model 2 of an amorphous SiO2 film on amorphous InGaZnO4, Zn atom (bonded to 1 N at 1.93 Å and 3 O at 1.99 to 2.18 Å; bonded to the added N; 2.1 Å into the amorphous InGaZnO4 from the interface) at N on O's site with added H (charge 0; 0.6 Å into the amorphous InGaZnO4 from the interface) in a stack | HSE06 (remark: one small model of the interface) | intrinsic-atomic-orbital (IAO) charge of Zn (ground state) 1.48 e
all-amorphous HfO2-on-InGaZnO4 stack, Zn atom (bonded to 4 O at 1.96 to 2.04 Å; 1.9 Å from the defect's centre; 1.2 Å into the amorphous HfO2 from the interface) at an O vacancy with added 2 F (charge +2; 0.9 Å into the amorphous HfO2 from the interface) in a stack | HSE06 (remark: one small model of the interface; includes a wider rearrangement of the stack; atoms move off their sites) | intrinsic-atomic-orbital (IAO) charge of Zn (ground state) 1.53 e
amorphous Al2O3 on amorphous InGa3Zn2O8, Zn atom (bonded to 4 O at 1.88 to 2.02 Å; 5.1 Å into the amorphous InGa3Zn2O8 from the interface) in a stack | HSE06 (remark: one small model of the interface) | intrinsic-atomic-orbital (IAO) charge of Zn (ground state) 1.51 e
amorphous HfO2 on amorphous In3GaZn2O8, Zn atom (bonded to 3 O at 1.90 to 1.92 Å; 2.4 Å into the amorphous In3GaZn2O8 from the interface) in a stack | HSE06 (remark: one small model of the interface) | intrinsic-atomic-orbital (IAO) charge of Zn (ground state) 1.46 e
amorphous Al2O3 on amorphous InGaZnO4, Zn atom (bonded to 5 O at 1.97 to 2.28 Å; 6.8 Å into the amorphous InGaZnO4 from the interface) in a stack | HSE06 (remark: one small model of the interface) | intrinsic-atomic-orbital (IAO) charge of Zn (ground state) 1.53 e
all-amorphous Al2O3-on-InGaZn4O7 stack, Zn atom (bonded to 3 O at 1.97 to 2.09 Å and 1 C at 2.04 Å; bonded to the added C; 3.8 Å into the amorphous InGaZn4O7 from the interface) at C on O's site with added H (charge 0; spin moment 1 μB; 1.4 Å into the amorphous InGaZn4O7 from the interface) in a stack | HSE06 (remark: one small model of the interface; includes a wider rearrangement of the stack; a lower structure may be missing) | intrinsic-atomic-orbital (IAO) charge of Zn (ground state) 1.43 e